Relaxed structures from a DFT study of Zr substituting for Hf at the (-111) twin boundary in monoclinic HfO2

They can include metastable forms and reference structures, such as a clean host or a free molecule. Learned potentials proposed many of the starting structures, and made any amorphous part.

A periodic cell (Hf119O240Zr), relaxed in r2SCAN:
360
Lattice="10.2331 -6.5272 0 9.9524 6.5272 0 3.0351 1.2752 31.4417" pbc="T T T"
O 1.641 0.699 0.038
O 8.37 0.698 0.038
O 15.098 0.698 0.038
O 10.008 -2.742 0.265
O 6.504 3.785 0.265
O 13.232 3.785 0.265
Hf 9.94 -4.951 0.52
O 6.262 -0.585 0.466
O 12.99 -0.585 0.465
Hf 6.436 1.576 0.52
Hf 13.164 1.576 0.52
O 9.486 5.942 0.465
Hf 8.269 -1.392 0.731
Hf 14.998 -1.392 0.731
Hf 11.493 5.135 0.731
Hf 5.058 -2.082 1.13
Hf 11.786 -2.081 1.131
Hf 8.282 4.446 1.131
O 6.98 -2.951 1.233
O 13.708 -2.951 1.232
Hf 3.257 1.534 1.245
Hf 9.986 1.534 1.245
Hf 16.714 1.534 1.244
O 10.204 3.577 1.232
O 3.472 -0.626 1.577
O 10.2 -0.626 1.578
O 16.928 -0.626 1.577
O 11.506 -4.099 1.829
O 8.002 2.428 1.829
O 14.73 2.428 1.829
O 8.726 -4.914 2.145
O 5.221 1.614 2.145
O 11.949 1.613 2.146
O 7.997 -0.94 2.79
O 14.725 -0.94 2.79
O 11.221 5.588 2.79
O 5.218 -1.774 3.172
O 11.946 -1.773 3.173
O 8.441 4.754 3.172
O 3.023 1.325 3.416
O 9.752 1.325 3.416
O 16.48 1.325 3.416
Hf 3.206 -0.861 3.701
Hf 9.934 -0.861 3.702
Hf 16.662 -0.861 3.701
O 9.775 -2.901 3.821
O 6.27 3.626 3.822
O 12.999 3.626 3.821
Hf 11.725 -3.818 3.974
Hf 8.22 2.709 3.974
Hf 14.948 2.709 3.973
Hf 8.482 -4.46 4.143
Hf 4.978 2.067 4.144
Hf 11.706 2.067 4.144
O 10.429 -5.347 4.32
O 6.925 1.181 4.32
O 13.653 1.181 4.32
Hf 6.739 -0.853 4.399
Hf 13.467 -0.852 4.399
Hf 9.962 5.674 4.398
O 6.969 -3.044 4.71
O 13.698 -3.044 4.71
O 10.193 3.483 4.71
O 4.747 0.041 4.91
O 11.475 0.041 4.91
O 18.203 0.041 4.91
O 8.662 -0.752 5.296
O 15.39 -0.752 5.295
O 11.886 5.775 5.295
O 11.518 -3.358 5.964
O 8.014 3.168 5.964
O 14.742 3.169 5.963
O 8.715 -4.182 6.333
O 5.211 2.346 6.333
O 11.939 2.346 6.333
O 6.491 -1.077 6.549
O 13.219 -1.077 6.55
O 9.715 5.45 6.549
Hf 6.731 -3.269 6.856
Hf 13.459 -3.269 6.857
Hf 9.954 3.258 6.857
O 3.035 1.222 6.969
O 9.763 1.222 6.97
O 16.492 1.223 6.969
Hf 4.984 0.332 7.105
Hf 11.711 0.332 7.106
Hf 18.44 0.331 7.104
Hf 1.738 -0.33 7.297
Hf 8.466 -0.33 7.298
Hf 15.194 -0.33 7.297
O 3.686 -1.221 7.432
O 10.414 -1.221 7.433
O 17.142 -1.221 7.431
Hf 10.223 -3.257 7.545
Hf 6.719 3.27 7.546
Hf 13.447 3.27 7.544
O 10.462 -5.449 7.852
O 6.959 1.078 7.853
O 13.686 1.078 7.851
O 8.239 -2.345 8.068
O 14.967 -2.344 8.068
O 11.462 4.183 8.068
O 12.164 -3.169 8.438
O 8.659 3.36 8.439
O 15.388 3.359 8.437
O 4.787 0.756 9.106
O 11.513 0.756 9.108
O 18.244 0.754 9.106
O 1.975 -0.039 9.491
O 8.704 -0.041 9.492
O 15.431 -0.039 9.49
O 9.985 -3.481 9.692
O 6.479 3.045 9.692
O 13.209 3.046 9.691
Hf 6.714 0.856 10.005
Hf 13.438 0.855 10.002
Hf 20.168 0.853 10.002
O 6.525 -1.179 10.08
O 13.252 -1.179 10.078
O 9.748 5.347 10.081
Hf 8.472 -2.065 10.259
Hf 15.199 -2.065 10.258
Hf 11.695 4.462 10.257
Hf 11.957 -2.707 10.427
Hf 8.452 3.816 10.431
Hf 15.182 3.82 10.426
O 13.907 -3.624 10.583
O 10.405 2.904 10.584
O 17.132 2.903 10.58
Hf 3.516 0.863 10.698
Hf 10.241 0.865 10.704
Hf 16.972 0.863 10.698
O 10.426 -1.323 10.987
O 17.153 -1.323 10.984
O 13.65 5.203 10.985
O 11.736 -4.752 11.228
O 8.233 1.777 11.226
O 14.961 1.775 11.228
O 5.451 0.938 11.611
O 12.184 0.943 11.611
O 18.91 0.941 11.612
O 8.228 -1.611 12.257
O 14.954 -1.603 12.254
O 11.453 4.921 12.255
O 12.176 -2.426 12.572
O 8.668 4.112 12.575
O 15.401 4.1 12.571
O 3.248 0.628 12.824
O 9.988 0.624 12.828
O 16.707 0.629 12.823
O 9.974 -3.574 13.169
Hf 10.193 -1.531 13.158
Hf 16.918 -1.528 13.154
O 6.453 2.958 13.162
O 13.201 2.953 13.17
Hf 13.416 4.994 13.157
Hf 11.896 -4.443 13.268
Zr 8.389 2.091 13.303
Hf 15.121 2.082 13.268
Hf 5.174 1.392 13.667
Hf 11.913 1.392 13.668
Hf 18.638 1.395 13.67
Hf 7.011 -1.58 13.882
Hf 13.743 -1.575 13.882
O 7.173 0.58 13.937
O 13.919 0.587 13.936
O 20.645 0.59 13.939
Hf 10.24 4.956 13.88
O 13.672 -3.783 14.137
O 16.898 2.743 14.137
O 10.196 2.757 14.129
O 5.074 -0.703 14.365
O 11.812 -0.699 14.366
O 18.537 -0.695 14.367
O 8.921 -1.319 14.723
O 15.652 -1.32 14.723
O 12.147 5.206 14.725
O 5.33 2.23 15.528
O 12.063 2.227 15.533
O 18.788 2.234 15.53
O 8.09 3.207 15.721
O 11.591 -3.288 15.755
O 14.816 3.236 15.756
O 6.961 -1.934 16.071
O 13.691 -1.936 16.071
O 10.181 4.592 16.072
O 3.536 0.361 16.205
O 10.264 0.362 16.199
O 16.994 0.363 16.205
Hf 13.618 -4.093 16.356
Hf 10.121 2.434 16.357
Hf 16.842 2.436 16.357
Hf 5.007 -1.131 16.522
Hf 11.738 -1.13 16.522
Hf 18.467 -1.124 16.52
Hf 8.435 -0.54 16.733
Hf 15.165 -0.541 16.733
Hf 11.659 5.987 16.734
O 6.445 0.322 16.929
O 13.175 0.321 16.931
O 19.898 0.324 16.932
Hf 10.155 -4.135 17.015
Hf 6.653 2.387 17.009
Hf 13.382 2.389 17.018
O 9.878 -1.951 17.315
O 16.613 -1.957 17.307
O 13.1 4.574 17.315
O 12.068 -5.028 17.555
O 8.567 1.503 17.557
O 15.294 1.499 17.557
O 4.617 2.534 17.95
O 11.345 2.535 17.954
O 18.072 2.536 17.953
O 12.08 -1.702 18.495
O 8.576 4.821 18.492
O 15.303 4.825 18.495
O 14.878 -0.853 18.871
O 8.146 -0.848 18.874
O 11.369 5.678 18.873
O 10.343 -3.932 19.176
O 6.839 2.594 19.173
O 13.568 2.594 19.178
Hf 10.12 -1.745 19.45
Hf 16.85 -1.749 19.446
Hf 13.344 4.782 19.449
O 3.597 0.303 19.505
O 10.326 0.303 19.506
O 17.056 0.301 19.504
Hf 11.86 -5.346 19.695
Hf 8.356 1.182 19.695
Hf 15.086 1.18 19.696
Hf 4.866 1.862 19.886
Hf 11.594 1.862 19.889
Hf 18.322 1.862 19.887
O 13.139 -3.799 20.091
Hf 6.625 -1.762 20.105
Hf 13.354 -1.762 20.104
O 9.634 2.728 20.095
O 16.362 2.727 20.093
Hf 9.849 4.765 20.104
O 6.387 0.422 20.423
O 13.117 0.421 20.422
O 19.844 0.422 20.423
O 8.604 -2.643 20.657
O 15.334 -2.645 20.656
O 11.829 3.884 20.657
O 11.416 -1.819 21.015
O 7.91 4.708 21.013
O 14.639 4.709 21.016
O 8.573 0.695 21.681
O 15.302 0.695 21.682
O 11.797 7.223 21.681
O 4.642 1.557 22.056
O 11.371 1.557 22.057
O 18.099 1.557 22.057
O 6.861 -1.548 22.269
O 13.591 -1.548 22.269
O 10.085 4.979 22.269
Hf 6.626 0.64 22.573
Hf 13.356 0.64 22.574
Hf 20.083 0.64 22.573
O 10.325 -3.845 22.655
O 6.821 2.682 22.654
O 13.549 2.682 22.655
Hf 8.37 -2.952 22.839
Hf 15.099 -2.953 22.839
Hf 11.594 3.575 22.839
Hf 11.623 -2.301 23.004
Hf 8.118 4.226 23.003
Hf 14.846 4.226 23.004
O 9.667 -1.409 23.188
O 16.396 -1.409 23.187
O 12.891 5.118 23.188
Hf 3.133 0.633 23.269
Hf 9.861 0.633 23.269
Hf 16.59 0.633 23.27
O 13.131 -3.706 23.573
O 9.626 2.821 23.573
O 16.355 2.821 23.574
O 5.117 -0.283 23.786
O 11.846 -0.283 23.786
O 18.575 -0.283 23.785
O 7.915 0.578 24.161
O 14.644 0.577 24.161
O 21.372 0.578 24.161
O 15.306 -3.434 24.827
O 11.801 3.093 24.828
O 18.53 3.093 24.828
O 11.388 -2.609 25.186
O 7.883 3.918 25.185
O 14.611 3.918 25.186
O 3.372 0.852 25.419
O 10.101 0.852 25.419
O 16.829 0.852 25.42
Hf 13.368 -3.492 25.738
Hf 9.863 3.035 25.738
Hf 16.591 3.035 25.738
O 6.854 -1.454 25.75
O 13.583 -1.454 25.751
O 10.078 5.073 25.75
Hf 11.623 -0.588 25.956
Hf 18.351 -0.589 25.956
Hf 14.846 5.939 25.956
Hf 8.132 0.093 26.148
Hf 14.86 0.093 26.148
Hf 11.355 6.62 26.148
O 6.162 0.972 26.336
O 12.89 0.972 26.336
O 19.619 0.972 26.336
Hf 9.872 -3.507 26.395
Hf 6.368 3.02 26.394
Hf 13.096 3.02 26.394
O 9.649 -1.32 26.667
O 16.377 -1.32 26.667
O 12.873 5.207 26.667
O 11.846 -4.403 26.97
O 8.341 2.124 26.97
O 15.07 2.124 26.97
O 14.641 -3.551 27.348
O 11.137 2.976 27.348
O 17.865 2.976 27.348
O 11.872 -1.259 27.891
O 18.6 -1.259 27.891
O 15.096 5.268 27.891
O 7.922 -0.225 28.287
O 14.65 -0.225 28.287
O 11.146 6.302 28.287
O 10.114 -3.299 28.528
O 6.61 3.228 28.528
O 13.338 3.228 28.528
Hf 9.835 -1.115 28.828
Hf 16.564 -1.115 28.828
Hf 13.059 5.412 28.828
O 3.314 0.953 28.914
O 10.042 0.953 28.914
O 16.771 0.953 28.914
Hf 8.052 1.815 29.11
Hf 14.78 1.815 29.11
Hf 21.509 1.815 29.11
Hf 4.75 2.405 29.321
Hf 11.479 2.405 29.321
Hf 18.207 2.405 29.322
Hf 13.101 -1.159 29.488
Hf 9.597 5.368 29.488
Hf 16.325 5.368 29.488
O 6.222 0.914 29.641
O 12.95 0.914 29.641
O 19.679 0.914 29.641
O 13.03 -3.317 29.773
O 9.525 3.21 29.773
O 16.253 3.21 29.773
O 8.4 -1.96 30.092
O 15.128 -1.961 30.091
O 11.624 4.567 30.091
O 11.154 -0.956 30.314
O 17.883 -0.956 30.314
O 14.378 5.571 30.314
O 7.561 2.599 31.12
O 14.29 2.598 31.12
O 21.018 2.598 31.12

A periodic cell (Hf119O240Zr), relaxed in r2SCAN:
360
Lattice="10.2331 -6.5272 0 9.9524 6.5272 0 3.0351 1.2752 31.4417" pbc="T T T"
O 1.641 0.698 0.037
O 8.369 0.698 0.037
O 15.098 0.698 0.037
O 10.006 -2.743 0.265
O 6.501 3.784 0.265
O 13.23 3.784 0.265
Hf 9.94 -4.951 0.518
O 6.261 -0.585 0.465
O 12.99 -0.585 0.465
Hf 6.435 1.576 0.518
Hf 13.164 1.576 0.518
O 9.485 5.942 0.464
Hf 8.269 -1.392 0.73
Hf 14.997 -1.392 0.73
Hf 11.493 5.135 0.73
Hf 5.058 -2.083 1.127
Hf 11.786 -2.082 1.127
Hf 8.281 4.445 1.127
O 6.979 -2.951 1.231
O 13.708 -2.951 1.231
Hf 3.257 1.534 1.243
Hf 9.986 1.534 1.243
Hf 16.714 1.534 1.243
O 10.203 3.576 1.231
O 3.472 -0.627 1.575
O 10.2 -0.627 1.575
O 16.929 -0.627 1.575
O 11.506 -4.1 1.827
O 8.002 2.427 1.827
O 14.73 2.427 1.827
O 8.725 -4.914 2.144
O 5.221 1.613 2.143
O 11.949 1.613 2.144
O 7.997 -0.941 2.788
O 14.726 -0.941 2.788
O 11.221 5.586 2.788
O 5.218 -1.774 3.17
O 11.946 -1.774 3.17
O 8.442 4.753 3.17
O 3.023 1.324 3.414
O 9.752 1.324 3.414
O 16.48 1.324 3.414
Hf 3.206 -0.862 3.699
Hf 9.935 -0.862 3.699
Hf 16.663 -0.862 3.699
O 9.775 -2.901 3.821
O 6.271 3.626 3.821
O 12.999 3.626 3.821
Hf 11.725 -3.819 3.971
Hf 8.221 2.708 3.971
Hf 14.949 2.709 3.972
Hf 8.483 -4.461 4.141
Hf 4.978 2.066 4.141
Hf 11.707 2.066 4.141
O 10.429 -5.347 4.317
O 6.925 1.18 4.317
O 13.653 1.18 4.317
Hf 6.739 -0.853 4.396
Hf 13.467 -0.853 4.397
Hf 9.963 5.674 4.397
O 6.97 -3.044 4.708
O 13.698 -3.045 4.708
O 10.194 3.482 4.708
O 4.747 0.04 4.907
O 11.476 0.04 4.908
O 18.204 0.04 4.908
O 8.663 -0.751 5.293
O 15.391 -0.751 5.293
O 11.887 5.776 5.292
O 11.519 -3.362 5.962
O 8.016 3.165 5.961
O 14.743 3.165 5.962
O 8.716 -4.183 6.331
O 5.212 2.344 6.331
O 11.94 2.344 6.331
O 6.492 -1.079 6.547
O 13.22 -1.078 6.547
O 9.716 5.448 6.547
Hf 6.731 -3.27 6.855
Hf 13.459 -3.271 6.854
Hf 9.956 3.257 6.854
O 3.036 1.221 6.969
O 9.765 1.221 6.97
O 16.493 1.221 6.969
Hf 4.984 0.329 7.101
Hf 11.713 0.33 7.103
Hf 18.441 0.329 7.102
Hf 1.739 -0.332 7.295
Hf 8.467 -0.332 7.295
Hf 15.195 -0.331 7.294
O 3.687 -1.223 7.427
O 10.415 -1.223 7.428
O 17.143 -1.223 7.427
Hf 10.224 -3.259 7.543
Hf 6.721 3.268 7.541
Hf 13.448 3.268 7.543
O 10.463 -5.451 7.85
O 6.96 1.076 7.849
O 13.688 1.076 7.85
O 8.239 -2.346 8.066
O 14.968 -2.346 8.066
O 11.464 4.18 8.066
O 12.165 -3.168 8.434
O 8.661 3.359 8.434
O 15.389 3.36 8.435
O 4.789 0.749 9.103
O 11.517 0.748 9.105
O 18.245 0.75 9.104
O 1.976 -0.044 9.488
O 8.704 -0.042 9.49
O 15.433 -0.042 9.489
O 9.986 -3.484 9.689
O 6.482 3.042 9.688
O 13.21 3.042 9.689
Hf 6.712 0.851 10.001
Hf 13.441 0.851 10.002
Hf 20.168 0.85 10
O 6.526 -1.182 10.08
O 13.255 -1.182 10.081
O 9.751 5.345 10.08
Hf 8.473 -2.068 10.257
Hf 15.203 -2.069 10.251
Hf 11.697 4.459 10.257
Hf 11.958 -2.71 10.424
Hf 8.455 3.816 10.425
Hf 15.183 3.817 10.426
O 13.909 -3.627 10.578
O 10.405 2.899 10.577
O 17.133 2.9 10.577
Hf 3.517 0.859 10.695
Hf 10.245 0.859 10.699
Hf 16.974 0.86 10.699
O 10.427 -1.326 10.984
O 17.159 -1.326 10.981
O 13.651 5.2 10.982
O 11.738 -4.757 11.221
O 8.232 1.773 11.226
O 14.961 1.772 11.227
O 5.454 0.94 11.609
O 12.184 0.937 11.612
O 18.911 0.94 11.61
O 8.229 -1.616 12.255
O 14.966 -1.613 12.25
O 11.452 4.913 12.254
O 12.169 -2.439 12.568
O 8.672 4.098 12.571
O 15.401 4.101 12.571
O 3.25 0.622 12.815
O 9.977 0.626 12.821
O 16.707 0.626 12.823
O 9.973 -3.579 13.171
Hf 10.192 -1.536 13.157
Hf 16.927 -1.536 13.154
O 6.469 2.95 13.169
O 13.198 2.953 13.164
Hf 13.416 4.993 13.155
Hf 11.894 -4.454 13.262
Hf 8.392 2.079 13.268
Hf 15.122 2.084 13.269
Hf 5.18 1.389 13.671
Hf 11.908 1.396 13.671
Hf 18.636 1.391 13.671
Hf 7.015 -1.576 13.882
Zr 13.745 -1.575 13.879
O 7.188 0.584 13.933
O 13.918 0.601 13.948
O 20.644 0.583 13.935
Hf 10.239 4.949 13.882
O 13.662 -3.809 14.146
O 10.169 2.741 14.136
O 16.899 2.742 14.137
O 5.08 -0.699 14.363
O 11.802 -0.692 14.363
O 18.538 -0.7 14.363
O 8.924 -1.323 14.723
O 15.66 -1.321 14.724
O 12.148 5.205 14.722
O 5.331 2.232 15.528
O 12.058 2.234 15.53
O 18.788 2.231 15.53
O 11.589 -3.279 15.765
O 8.085 3.235 15.754
O 14.814 3.238 15.755
O 6.961 -1.936 16.07
O 13.695 -1.939 16.084
O 10.185 4.591 16.07
O 3.536 0.357 16.208
O 10.263 0.36 16.206
O 16.993 0.361 16.204
Hf 13.615 -4.095 16.356
Hf 10.111 2.433 16.357
Hf 16.841 2.434 16.356
Hf 5.006 -1.132 16.523
Hf 11.734 -1.133 16.525
Hf 18.464 -1.131 16.522
Hf 8.433 -0.54 16.735
Hf 15.163 -0.539 16.737
Hf 11.657 5.986 16.734
O 6.444 0.322 16.928
O 13.172 0.322 16.928
O 19.9 0.322 16.928
Hf 10.153 -4.136 17.017
Hf 6.648 2.389 17.015
Hf 13.378 2.389 17.015
O 9.873 -1.952 17.32
O 16.604 -1.953 17.317
O 13.098 4.572 17.317
O 12.066 -5.028 17.556
O 8.562 1.5 17.559
O 15.292 1.501 17.558
O 4.615 2.529 17.952
O 11.341 2.532 17.953
O 18.07 2.533 17.953
O 12.075 -1.696 18.499
O 8.573 4.827 18.496
O 15.301 4.828 18.497
O 8.142 -0.847 18.876
O 14.872 -0.848 18.875
O 11.367 5.678 18.875
O 10.341 -3.931 19.178
O 6.837 2.596 19.178
O 13.565 2.595 19.177
Hf 16.846 -1.745 19.45
Hf 13.341 4.782 19.45
Hf 10.116 -1.743 19.451
O 3.594 0.303 19.51
O 10.322 0.304 19.51
O 17.051 0.304 19.509
Hf 11.858 -5.345 19.696
Hf 8.353 1.183 19.697
Hf 15.082 1.183 19.697
Hf 4.862 1.864 19.888
Hf 11.591 1.864 19.888
Hf 18.319 1.864 19.889
O 13.136 -3.797 20.091
Hf 6.622 -1.76 20.106
Hf 13.35 -1.76 20.107
O 9.631 2.73 20.094
O 16.36 2.73 20.094
Hf 9.846 4.767 20.106
O 6.384 0.424 20.425
O 13.113 0.424 20.425
O 19.841 0.423 20.425
O 8.602 -2.643 20.659
O 15.33 -2.643 20.659
O 11.826 3.884 20.659
O 11.412 -1.818 21.018
O 18.141 -1.818 21.017
O 14.636 4.709 21.017
O 8.569 0.698 21.684
O 15.298 0.698 21.683
O 11.794 7.226 21.683
O 4.639 1.559 22.059
O 11.367 1.558 22.059
O 18.096 1.558 22.059
O 6.859 -1.546 22.271
O 13.587 -1.546 22.271
O 10.083 4.981 22.271
Hf 6.623 0.642 22.575
Hf 13.352 0.642 22.575
Hf 20.08 0.642 22.575
O 10.322 -3.843 22.658
O 6.818 2.685 22.657
O 13.546 2.684 22.657
Hf 8.367 -2.95 22.84
Hf 15.096 -2.951 22.84
Hf 11.591 3.577 22.84
Hf 11.62 -2.3 23.006
Hf 8.115 4.228 23.005
Hf 14.844 4.228 23.005
O 9.664 -1.407 23.19
O 16.393 -1.407 23.189
O 12.888 5.12 23.189
Hf 3.13 0.635 23.27
Hf 9.859 0.635 23.27
Hf 16.587 0.635 23.27
O 13.128 -3.704 23.575
O 9.624 2.823 23.575
O 16.352 2.823 23.575
O 5.115 -0.282 23.787
O 11.843 -0.282 23.788
O 18.572 -0.282 23.787
O 7.912 0.58 24.163
O 14.641 0.58 24.163
O 21.369 0.579 24.163
O 15.303 -3.433 24.829
O 11.799 3.094 24.829
O 18.527 3.094 24.829
O 11.385 -2.608 25.187
O 7.881 3.919 25.187
O 14.609 3.919 25.187
O 3.37 0.854 25.421
O 10.098 0.854 25.421
O 16.827 0.854 25.421
Hf 13.365 -3.49 25.739
Hf 9.86 3.037 25.739
Hf 16.589 3.037 25.739
O 6.852 -1.453 25.751
O 13.58 -1.452 25.751
O 10.076 5.075 25.751
Hf 11.62 -0.587 25.956
Hf 18.349 -0.587 25.956
Hf 14.844 5.94 25.956
Hf 8.129 0.094 26.148
Hf 14.858 0.094 26.148
Hf 11.353 6.621 26.148
O 6.159 0.973 26.338
O 12.888 0.973 26.338
O 19.616 0.973 26.338
Hf 9.87 -3.506 26.395
Hf 6.365 3.021 26.395
Hf 13.094 3.021 26.395
O 9.646 -1.319 26.668
O 16.375 -1.319 26.668
O 12.87 5.208 26.668
O 11.844 -4.402 26.971
O 8.339 2.125 26.971
O 15.068 2.125 26.971
O 14.639 -3.549 27.349
O 11.134 2.978 27.349
O 17.863 2.978 27.349
O 11.87 -1.259 27.892
O 18.598 -1.259 27.891
O 15.094 5.268 27.891
O 7.92 -0.225 28.287
O 14.649 -0.225 28.287
O 11.144 6.302 28.287
O 10.112 -3.298 28.529
O 6.607 3.229 28.529
O 13.336 3.229 28.529
Hf 9.834 -1.115 28.828
Hf 16.562 -1.115 28.828
Hf 13.058 5.413 28.828
O 3.313 0.953 28.913
O 10.041 0.953 28.913
O 16.769 0.953 28.913
Hf 8.05 1.815 29.11
Hf 14.778 1.815 29.11
Hf 21.507 1.815 29.11
Hf 4.749 2.405 29.321
Hf 11.477 2.405 29.321
Hf 18.206 2.405 29.321
Hf 13.1 -1.159 29.488
Hf 9.595 5.368 29.487
Hf 16.323 5.368 29.488
O 6.22 0.914 29.64
O 12.948 0.914 29.64
O 19.677 0.914 29.64
O 13.029 -3.317 29.773
O 9.524 3.21 29.772
O 16.253 3.21 29.773
O 8.398 -1.958 30.095
O 15.127 -1.958 30.094
O 11.622 4.569 30.094
O 11.153 -0.956 30.313
O 17.882 -0.956 30.313
O 14.377 5.571 30.313
O 7.561 2.598 31.118
O 14.289 2.598 31.118
O 21.018 2.598 31.118
